DFT results

crystal & space group & theory & result \\
\hline
ThOs₂Ge₂ & #139 & r2SCAN & Bader partial charge averaged over Th sites 1.91 e; Bader partial charge averaged over Os sites -0.89 e; Bader partial charge averaged over Ge sites -0.06 e \\
Sc₄Rh₂In₅ & #10 & r2SCAN & DOS at the Fermi level 0.51 per eV per atom \\
ScPdPtAl & F-43m & r2SCAN & dNN(Pd–Al) 2.75 angstrom; dNN(Sc–Pd) 2.75 angstrom; dNN(Sc–Pt) 2.75 angstrom \\
Rb₃LaCe₂S₆ & #12 & r²SCAN+rVV10 & effective electron mass at 2° to the ab-plane normal 1.8 m₀; effective mass mn* for electrons 2° away from the a axis 2.5 m₀; effective mass of electrons along the crystallographic b axis 2.6 m₀ \\
Mn3O4F2 & P21/c & r²SCAN+U & net spin moment 1.22 Bohr magnetons per atom \\
Pt₅GeSb & #123 & r2SCAN & number of electrons in occupied 5d states per Pt atom 9.1; band center ε_5d − EF of occupied Pt states -3.71 eV; number of electrons in occupied 4s states per Ge atom 1.4; band center ε_4s − EF of occupied Ge states -10.63 eV; number of electrons in occupied 4p states per Ge atom 2.9; band center ε_4p − EF of occupied Ge states -5.26 eV \\
Na4BaCu3F12 & Im-3 & r2SCAN & ΔEf -2.65 eV per atom \\
CaFe2(PO4)2(OH) & Pbam & r²SCAN+U & number of electrons in occupied 3d states per Fe atom 5.9; Fe 3d-band center vs. VBM (occupied states) -5.53 eV; number of electrons in occupied 1s states per H atom 0.3; H 1s-band center vs. VBM (occupied states) -7.99 eV; number of electrons in occupied 3p states per P atom 1.0; P 3p-band center vs. VBM (occupied states) -7.10 eV \\